At the HSE06 ΔSCF on r²SCAN+rVV10 geometries level, a fluorinated bixbyite Y2O3(111) slab with 9.3 F atoms per nm² of surface (remark: its lab check passed, but had no case like this; one of several forms of this termination; its calibration, in a metal, may not carry over) shows an Y 3d5/2 core-level binding energy of an interior atom about 4 Å below the surface (relative to vacuum, calibrated against one experimental peak) of 160.80 eV.